Calculated properties

Crystal	Symmetry	System	Theory	Remark	Result
AlAs	-	(110) film, about 14 Å thick, with Sb for the outermost As	DFT (PBEsol)	-	mean distance to the nearest neighbour 2.466 Å; height between the outermost atoms 13.08 Å; distance from a replaced site to the nearest atom of the rest of the film 2.588 Å
orthorhombic AuSn	Cmcm	As_Sn center, doped at 1 in 16, biaxially strained by -1.5% in the (11-20) plane	DFT (r2SCAN)	-	density of states within about 0.4 eV of the Fermi level 0.339 states/eV per atom
orthorhombic LiP5	Pna21	(100) facet, slab thickness = 5.2 Å	DFT (LDA)	-	ionization energy 4.75 eV
HfTiO4	P21/m	neutral Hf vacancy, 24-atom cell	DFT (PBE)	doubtful	largest spin moment on one atom 0.738 μB